free-standing HfO2 slab (parent phase: polar orthorhombic Pca21, orientation: (011), cation layers: 8), peroxide-type oxygen adsorption on both sides, 3 O per side per 37 Å² cell, polar c-axis by r²SCAN+rVV10 (remark: not checked against measurements) → mean bond length of O bound to 3 cations (at the polarization's positive face) 2.06 Å, mean Bader charge of O bound to 3 cations (at the polarization's positive face) -1.29 e, mean bond length of peroxide O bound to 1 cation (at the polarization's positive face) 2.02 Å, mean Bader charge of peroxide O bound to 1 cation (at the polarization's positive face) -0.53 e, mean bond length of peroxide O bound to 2 cations (at the polarization's positive face) 2.21 Å, mean Bader charge of peroxide O bound to 2 cations (at the polarization's positive face) -0.68 e
a free-standing (-111) film of 3 cation layers cut from monoclinic (P21/c) ZrO2, with 4 H2O taken up on each face per 44 Å² cell by r²SCAN+rVV10 (remark: not checked against measurements; some molecules are loosely bound and turn easily; sensitive to the arrangement of H) → mean bond length of O bound to 3 cations (at the face with the lower vacuum level) 2.14 Å, mean Bader charge of O bound to 3 cations (at the face with the lower vacuum level) -1.32 e, mean bond length of O bound to 4 cations (at the face with the lower vacuum level) 2.20 Å, mean Bader charge of O bound to 4 cations (at the face with the lower vacuum level) -1.36 e, mean bond length of OH bound to 1 cation (at the face with the lower vacuum level) 2.17 Å, mean Bader charge of OH bound to 1 cation (at the face with the lower vacuum level) -0.70 e
a free-standing (100) film of 8 cation layers cut from tetragonal (P42/nmc) Hf0.5Zr0.5O2, indexed on a 3.6 × 3.6 × 5.2 Å cell, Hf and Zr in alternate planes, bare by r²SCAN+rVV10 (remark: not checked against measurements; the film left that phase as it relaxed, and what it became depends on the search) → mean bond length of O bound to 3 cations (at the surface) 2.15 Å, mean Bader charge of O bound to 3 cations (at the surface) -1.31 e
(0001)-cut slab of B4 (wurtzite, P63mc) ZnO with 4 cationic layers and vacuum on both sides, adsorption of OH⁻ at the positive polar face and H⁺ at the opposite face, each at an areal density of 2 per 36 Å², 2×2 cell by r²SCAN+rVV10 (remark: not checked against measurements) → mean bond length of O bound to 3 cations (at the polarization's negative face) 1.89 Å, mean Bader charge of O bound to 3 cations (at the polarization's negative face) -1.25 e, mean bond length of OH bound to 3 cations (at the polarization's negative face) 2.05 Å, mean Bader charge of OH bound to 3 cations (at the polarization's negative face) -0.65 e
free-standing GeO2(101) thin film (rutile, P42/mnm, 6 cation layers), double-sided adsorption, 5 H2O per side per (2×1) cell of 46 Å² by r²SCAN+rVV10 (remark: not checked against measurements) → mean bond length of O bound to 3 cations (at the surface) 1.88 Å, mean Bader charge of O bound to 3 cations (at the surface) -1.31 e, mean bond length of OH bound to 1 cation (at the surface) 1.86 Å, mean Bader charge of OH bound to 1 cation (at the surface) -0.64 e, mean bond length of OH bound to 2 cations (at the surface) 1.89 Å, mean Bader charge of OH bound to 2 cations (at the surface) -0.64 e
a free-standing (010) film of 10 cation layers cut from β (C2/m) Ga2O3, indexed on a 12.2 × 3.0 × 5.8 Å cell, with 10 H2O taken up on each face per 69 Å² cell by r²SCAN+rVV10 (remark: not checked against measurements) → mean bond length of O bound to 3 cations (at the surface) 1.90 Å, mean Bader charge of O bound to 3 cations (at the surface) -1.30 e, mean bond length of OH bound to 1 cation (at the surface) 1.88 Å, mean Bader charge of OH bound to 1 cation (at the surface) -0.67 e, mean bond length of OH bound to 2 cations (at the surface) 1.94 Å, mean Bader charge of OH bound to 2 cations (at the surface) -0.65 e
a free-standing (100) film of 2 cation layers cut from θ (C2/m) Al2O3, indexed on a 11.8 × 2.9 × 5.6 Å cell, bare by r²SCAN+rVV10 (remark: not checked against measurements) → mean bond length of O bound to 3 cations (at the surface) 1.87 Å, mean Bader charge of O bound to 3 cations (at the surface) -1.66 e